Task: estimate the optB88-vdW//r2SCAN+rVV10 result for Mo(CO)6 adsorbed on a full inhibitor layer of aniline (bound by aniline + OH* → C6H6N* + H2O; 4.5 per nm²) on amorphous Al2O3 with 7.2 OH/nm² (simulation cell cross-section 1.11 nm²) (remark: not checked against measurements; one patch of a glass that a learned potential made; the slab has a lower form).
Answer: adsorption energy for molecular (undissociated) adsorption, negative if favourable -0.47 eV

Task: estimate the rev-vdW-DF2//r2SCAN+rVV10 result for tetraisopropoxohafnium adsorbed on a full inhibitor layer of (dimethylamino)trimethylsilane (bound by SiMe3(NMe2) → SiC5H14N* + ½ H2; 1.9 per nm²), less one molecule per cell, on Ru (0001), bare (simulation cell cross-section 1.57 nm²) (remark: not checked against measurements).
Answer: adsorption energy for molecular (undissociated) adsorption, negative if favourable -1.57 eV

Task: estimate the optB88-vdW//r2SCAN+rVV10 result for MoO2Cl2 adsorbed on a full inhibitor layer of methanethiol (bound by MeSH → CH3S* + ½ H2; 7.8 per nm²) on bare Mo(110) (1.54 nm² cell) (remark: not checked against measurements; the adsorbed precursor is ionized, so this holds only at about one per cell).
Answer: adsorption energy for molecular (undissociated) adsorption, negative if favourable -1.15 eV

Q: What does r2SCAN+rVV10 give for SiH2I2 adsorbed on a full inhibitor layer of aniline (bound by aniline → C6H6N* + ½ H2; 5.4 per nm²), less one molecule per cell, on Cu (111), bare (simulation cell cross-section 1.48 nm²) (remark: not checked against measurements)?
A: The adsorption energy for molecular (undissociated) adsorption, negative if favourable is -0.37 eV.

Task: estimate the rev-vdW-DF2//r2SCAN+rVV10 result for WF6 adsorbed on a full inhibitor layer of acetylacetone (enol) (bound by Hacac → C5H7O2* + ½ H2; 3.4 per nm²) on TiN (100), bare (simulation cell cross-section 1.78 nm²) (remark: not checked against measurements; its electronic state is in doubt; the adsorbed precursor is ionized, so this holds only at about one per cell).
Answer: adsorption energy for molecular (undissociated) adsorption, negative if favourable -1.03 eV

Q: What does rev-vdW-DF2//r2SCAN+rVV10 give for methoxytrimethylsilane adsorbed on methylated amorphous SiO2 (a model of SiOCH), with 2.8 Si-CH3 and 1.4 OH per nm² (1.45 nm² cell) (remark: not checked against measurements; one patch of a glass that a learned potential made; the slab may have a lower form)?
A: The adsorption energy for molecular (undissociated) adsorption, negative if favourable is -0.85 eV.

Task: estimate the ωB97M-V//r2SCAN+rVV10 result for (cyclopentadienyl)tris(dimethylamido)hafnium adsorbed on a full inhibitor layer of iodoethane (bound by EtI → C2H5* + I*; 1.7 per nm²), less one molecule per cell, on amorphous HfO2 with 6.7 OH/nm² (simulation cell cross-section 1.19 nm²) (remark: not checked against measurements; one patch of a glass that a learned potential made).
Answer: adsorption energy for molecular (undissociated) adsorption, negative if favourable -1.52 eV

Q: What does optB88-vdW//r2SCAN+rVV10 give for bis(ethylcyclopentadienyl)ruthenium adsorbed on a full inhibitor layer of HCOOH (bound by HCOOH + NH2* → CHO2* + NH3; 4.3 per nm²) on NH2/NH-terminated amorphous Si3N4 (4.3 NH2/nm², 4.3 NH/nm²) (simulation cell cross-section 1.16 nm²) (remark: not checked against measurements; one patch of a glass that a learned potential made; the slab has a lower form)?
A: The adsorption energy for molecular (undissociated) adsorption, negative if favourable is -1.32 eV.

Q: What does rev-vdW-DF2//r2SCAN+rVV10 give for (tert-butylimido)tris(dimethylamido)tantalum adsorbed on a full inhibitor layer of (dimethylamino)trimethylsilane (bound by SiMe3(NMe2) → SiC5H14N* + ½ H2; 2.0 per nm²), less one molecule per cell, on W (110), bare (simulation cell cross-section 1.48 nm²) (remark: not checked against measurements)?
A: The adsorption energy for molecular (undissociated) adsorption, negative if favourable is -1.62 eV.